Calculated properties

amorphous SiO2 with 4.1 OH/nm², band of the C-C stretch of CH2 bonded to C and N (mixed with the Si-O stretch of OH bonded to Si; one mode per cell) at the reacting site after the step O-H* + SiMe3(NC4H8) → O-SiMe2(NC4H8)* + CH4, in-plane cell area of 1.5 nm² by rev-vdW-DF2 (remark: not checked against measurements; one small patch, and a learned potential made the glass; the product may have lower forms) -> IIR per cell (E ⊥ surface) 0.3 km/mol